Computed values

| Crystal | Symmetry | System | Method | Remark | Result |
|---|---|---|---|---|---|
| SiH2CH3 adsorbed on Ru/Si-terminated CsCl-type RuSi(110) precovered with 8.2 CH3 per nm² | - | lateral cell area: 0.97 nm² | r2SCAN+rVV10//rev-vdW-DF2 | the same calculation in rev-vdW-DF2 missed its lab check on clean surfaces; the surface itself rearranges; the layer rearranges into a higher form than its reference, and a lower one may exist | ΔE_form with CH4, SiH4 and H2 gases as the energy reference -0.53 eV; ΔΔE_ads vs. clean surface (positive = weaker binding) 0.72 eV |
| outward diffusion of F at the Ir(111) surface | - | the most weakly bound atom of an adsorbed layer of 5.2 F atoms/nm² (3 per cell), with the others left on the surface, from its most stable site 2.15 to 4.3 Å deep to that on the surface | RPBE on rescaled rev-vdW-DF2 geometries | not checked against measurements; metastable, as a structure with a displaced host atom lies over 1 eV lower; the saddle leads to a state with a displaced host atom; the saddle leads to a state with another adatom moved; not the effective barrier, as the route passes a lower minimum that would trap the atom | energy of the saddle point relative to the starting site, without zero-point energy 0.05 eV |
| surface reaction MoOCl4_ads → MoCl4_ads + O_ads on Mo(321) with 7.2 × 10¹⁴ cm⁻² of preadsorbed Cl | - | lateral cell area: 1.11 nm² | harmonic transition-state theory on optB88-vdW//rev-vdW-DF2 | the same calculation in rev-vdW-DF2 missed its lab check on clean surfaces' barriers; an adsorbed state may be short-lived; it may split as it lands; the layer rearranges into a higher form than its reference, and a lower one may exist; further bonds break past the saddle | log10 of the forward rate coefficient in s⁻¹ at 200 °C 12.1; log10 of the forward rate coefficient in s⁻¹ at 300 °C 12.2; log10 of the forward rate coefficient in s⁻¹ at 400 °C 12.3 |
| monoclinic HfO2 | - | titanium-hydrogen pair (Ti_Hf–H_i), total magnetic moment 0 μB for q = -1 and 1 μB for q = -2, metastable configuration at q = -2 | HSE06 | one charge is never the lowest (negative U); the pair isn't bound at some charges; the host also self-traps holes; such energies were too low in their lab check | vertical luminescence energy for valence-band hole capture, initial defect charge -2 3.19 eV; E_opt (vertical), hole photoionization to the valence band from charge -1 5.59 eV |
| clean Si-Co-Si trilayer-terminated CoSi2(111) | - | surface Si atom (bonded to 3 Co and 2 Si, and to Cl and W of the adsorbate; level with the adsorbate-free surface's top heavy atom; one of 2 alike) beside intact adsorbed WCl5, θ = 0.91 nm⁻² | r2SCAN ΔSCF on r2SCAN+rVV10 geometries | its lab check passed, but had no case like this; may be in another magnetic state; at best metastable, as a reacted form is lower | binding energy of the Si 2p3/2 photoemission line (zero at the Fermi level, calibrated using one measured line) 99.24 eV; Si 2p3/2 CLS relative to the substrate component -0.15 eV; initial-state term of ΔEB(Si 2p3/2) relative to the substrate line 0.27 eV; final-state term of ΔEB(Si 2p3/2) relative to the substrate peak -0.42 eV |
| silanol-terminated SiO2 (α-cristobalite, (101) face) with 4.9 single ≡Si–OH sites per nm² | - | C atom (in C3MnO3; bonded to O and Mn; one of 3 alike) of the adsorbed product of the step O-H* + Mn(MeCp)(CO)3 → O-Mn(CO)3* + MeCpH, θ = 0.61 nm⁻² | r2SCAN ΔSCF on r2SCAN+rVV10 geometries | its lab check passed, but had no case like this; the product may have lower forms; less sure, as electrons probably drifted into a level that the hole pulls down | C 1s core-level binding energy (CLBE, from the surface's pre-adsorption vacuum level, aligned to one measured peak) 292.80 eV |
| gas-phase reaction Rh(Me-amd)(CO)2 → Rh(Me-amd)(CO) + CO | - | Me-amd: N,N'-dimethylacetamidinato | a collision-limit estimate on ωB97M(2)//PBE0-D3(BJ) | not checked against measurements | log10 of the upper-bound first-order rate constant (s⁻¹) in the high-pressure limit at 300 °C -1.8; log10 of the upper-bound first-order rate constant (s⁻¹) in the high-pressure limit at 400 °C 1.2 |
| KNbO3 (perovskite) | - | (110) thin film, biaxial ε = -2%, SG Amm2, pseudocubic a ≤ b, single domain at 0 K, clamped (constant-strain) cell | r2SCAN+rVV10 with PBEsol's Born charges and ε∞ | this method missed its lab check; the cell is polar, so this may be a frozen ferroelectric's response; r2SCAN+rVV10 missed a lab check of how strain shifts anatase's soft mode | induced polarization along the film normal at E = 1 MV/cm (softer bias polarity) 2.39 μC/cm²; stored energy density at an out-of-plane field of 1 MV/cm in the softer direction 1.22 J/cm³ |
| amorphous GeS2 | - | reaction Ge-S + H2S → Ge-SH + H-S of one molecule with one Ge-S bond, at one 2.21 Å bond picked as typical, with the attacked Ge bonded to 4 S, and the leaving S to 2 Ge at an angle of 98° to the bond | r2SCAN+rVV10 | barely checked against measurements; a learned potential made the glass; probably about 0.2 eV too low, to judge by coupled cluster on molecules | ΔE‡ (relative to the separated gas molecule and glass) 1.36 eV; activation barrier ΔE‡ referenced to the molecule's most stable precursor state at the bond 1.04 eV |
| Rh(COD)(Cp)(ads) → Rh(cyclo[CH2CH2CHCHCH2CHCHCH])(Cp)(ads) + H(ads) on Rh(100) | - | cod: 1,5-cyclooctadiene | rev-vdW-DF2 | this method puts whole depositions too far uphill; an adsorbate's ring lies on the surface, and has nearly left its metal | reaction energy relative to isolated adsorbed species, without coadsorbate interactions -1.74 eV |
| bond-breaking step that turns adsorbed CCHCC into adsorbed CCCC plus hydrogen adatom on Al/Ru-terminated RuAl(110) | - | - | harmonic transition-state theory on rev-vdW-DF2 | this method missed its lab check on barriers | log10 of the forward rate coefficient in s⁻¹ at 200 °C 2.6; log10 of the forward rate coefficient in s⁻¹ at 300 °C 4.4; log10 of the forward rate coefficient in s⁻¹ at 400 °C 5.7; 300 °C reverse rate constant per site at unit coverages, log10(k/s⁻¹) 5.0 |
| clean (110) surface of InP | - | O atom (bonded to H and O) of intact adsorbed H2O2, θ = 0.68 nm⁻² | r2SCAN+rVV10 | at best metastable, as a reacted form is lower | O–H bond length 0.99 angstrom; length of the O–O bond 1.44 angstrom; height along the surface normal, measured from the adsorbate-free slab's topmost heavy atom 1.9 angstrom |
| HfZrO4 | Pc | La on Hf's site next to W on Hf's site, polar orthorhombic phase, Hf and Zr in alternate (001) planes, charge -1, spin 1, about C1 symmetry, nucleus: W with 7 O at 2.02 to 2.19 Å, part of the defect and with the most spin | DD-PBE0 on HSE06 geometries | transition-metal guests' couplings missed their lab check; much of the isotropic part may be the PAW potential's error; the PAW potential made test molecules' isotropic parts too large; the orbital term is left out, and may be large; the isotropic part lacks core polarization | ¹⁸³W isotropic hyperfine coupling constant -197 MHz |
| RuOF3···GeH3F product complex formed by gas-phase abstraction from RuOF4 by GeH3 | - | in the doublet electronic state | ωB97X-D3(BJ) | - | Ru–F distance (bond broken in the reaction) 2.18 angstrom; MBO of the Ru–F bond that breaks in the reaction 0.25; Ge–F separation for the bond created by the reaction 1.81 angstrom; MBO of the Ge–F bond that forms in the reaction 0.67 |
| the reaction Hf(NH2)F4* → Hf(NH2)F3* + F* on Hf/N-terminated HfN(100) | - | - | RPBE//rev-vdW-DF2 | this method puts whole depositions too far uphill | reaction energy relative to isolated adsorbed species, without coadsorbate interactions 0.56 eV |
| adsorbed Co monomer on compressively strained Cu(110) (1.5%, biaxial) | - | - | transition-state theory on RPBE with r2SCAN+rVV10's prefactor | not checked against measurements | rate constant k_hop(25 °C) per path, second easiest direction 1.3e-09 s⁻¹; rate constant k_hop(100 °C) per path, second easiest direction 2.8e-05 s⁻¹; rate constant k_hop(250 °C) per path, second easiest direction 2.4 s⁻¹; rate constant k_hop(400 °C) per path, second easiest direction 1300 s⁻¹ |
| wurtzite ZnO | No. 186 | phosphorus replacing oxygen, total magnetic moment 1 μB for q = +6 and 0 μB for q = +5 | DD-r2SCAN | it has rearranged away from the named sites; the same atoms are lower as another defect; an unsure charge correction | generalized coordinate change ΔQ, charge states +6/+5 8.51 amu^½ Å; maximum ionic displacement between the +6 and +5 charge states 0.60 angstrom |
| interstitial Ir in amorphous TiO2 | - | cell average, taking the minimum-energy configuration from each cell | HSE06 on r2SCAN geometries | not checked against measurements; a learned potential made the glass | charge-state transition level (3+/1+) referenced to the VBM 2.89 eV |
| indium gallium oxide (amorphous, 2 In per 1 Ga) | - | O atom (bonded to 3 In and 1 Ga; 3.54 Å from the defect) at interstitial H (charge -1; as H on metal; nearest metals In at 1.9 Å, In at 1.9 Å, Ga at 2.6 Å, In at 3.2 Å and Ga at 3.3 Å) | HSE06 on r2SCAN geometries | such values missed their lab check; a learned potential made the glass; usually not the lowest form at this charge; includes a lasting rearrangement of the glass | ¹⁷O quadrupole coupling constant (C_Q) -2.71 MHz |
| WI2(a) → WI(a) + I(a) on the W(110) facet | - | - | optB88-vdW//rev-vdW-DF2 | the same calculation in rev-vdW-DF2 missed its lab check; a bond is so stretched that an adsorbate may be little more than its pieces; the barrier may be too low, as DFT didn't follow the whole path; the top lies below the separated reactants or products | Ea from the adsorbed reactant 0.11 eV |
| YAl3N4 | No. 8 | strontium replacing yttrium, alloy with ordered site occupancies | r2SCAN | - | Sr–N nearest-neighbour bond length for charge +1 2.28 angstrom; Δr(Sr) from the lattice site, q = +1 0.41 angstrom; Sr–N nearest-neighbour bond length for charge 0 2.25 angstrom; Δr(Sr) from the lattice site, q = 0 0.17 angstrom |
| GeO2/Ge(001) | - | O atom (bonded to 2 Ge at 1.74 to 1.76 Å with an angle of 128°; 4.2 Å from the defect's centre; at the interface) at a Ge dangling bond (backed by three Ge) (charge 0; spin moment 1 μB; 1.4 Å into the Ge from the interface) in a stack | r2SCAN ΔSCF on HSE06 geometries | atoms' shifts narrowly missed their lab check; one small model of the interface; the mean of any spin-split line | ΔBE(O 1s) vs. the interior mean of defect-free amorphous GeO2 -0.72 eV |
| β-SiC | - | carbon vacancy defect, total magnetic moment 1 μB for q = +1 and 0 μB for q = 0 | HISS | a lower electronic state was found; such values missed their lab check | Franck-Condon photoionization energy for electron release from charge 0 1.38 eV; vertical luminescence energy for valence-band hole capture, initial defect charge 0 1.37 eV |
| a Ga dangling bond (backed by three N) with added H near the interface of Si3N4 on the polar faces of GaN | - | 0.6 Å into the GaN from interface 1, the Ga face, (0001), of GaN against Si3N4 | HSE06 | one site in one model; a lower structure may be missing; not checked against measurements | passivation energy referenced to molecular H2 (negative = exothermic, EF at mid-gap of GaN) -0.11 eV |